InGaZnO₄ (amorphous, quench rate = 3 K/ps), O atom (of a hydroxyl; neighbours Ga at 1.98 Å (which has 5 O), Ga at 2.04 Å (5 O), Zn at 2.40 Å (5 O); H at 0.963 Å; 0.96 Å from the defect) at interstitial H (charge -1; as a hydroxyl; nearest metals Ga at 2.6 Å, Ga at 2.6 Å, Zn at 3.1 Å, Zn at 3.1 Å and Zn at 3.2 Å); DFT-r2SCAN (remark: not checked against measurements; a learned potential made the glass; metals trap two of the electrons, and in HSE06 such forms are almost never as stable as charge +1; includes a lasting rearrangement of the glass; without the cell's charged background, about 0.2 eV higher per unit of positive charge; with the core hole its sign may differ); initial-state oxygen 1s core-electron binding energy minus its mean value in the film without defects 0.77 eV; O 1s binding energy shift in the initial-state approximation, relative to the same atom without the defect 1.16 eV